DFT results

Task: estimate the LDA result for monoclinic Ag2ZnAsSe2S2 (C2) (remark: doubtful: it includes the strain energy of another functional's geometry).
Answer: energy of mixing from Ag2ZnAsS4 and Ag2ZnAsSe4 in the I-4 structure 2.952 meV/atom